Crystal  System  Functional  Remark  Sole stable charge state within the Si0.75Ge0.25 band gap [e]
SiO2/Si0.75Ge0.25(110) strained to Si  Si dangling bond (backed by three Si, a centre of the Pb family) with added OH near the interface, d_int = 1.0 Å (in Si0.75Ge0.25, from interface #1)  HISS  one site in one model; shallow levels aren't counted; a lower structure may be missing; its depth differs with its charge  0.00